Calculated properties

We ran DFT (r2SCAN) on HoNiSn (space group Pnma, #62) and found that its electronic density of states at the Fermi level N(E$_F$) is 0.52 per eV per atom. When Eu$_2$AlSbO$_7$ (space group Imma, #74) is calculated with DFT (r2SCAN), the Bader volume averaged over Eu sites is 14.6 Å^3, the Bader volume averaged over Al sites is 3.4 Å^3, the Bader volume averaged over Sb sites is 8.9 Å^3 and the Bader volume averaged over O sites is 13.1 Å^3.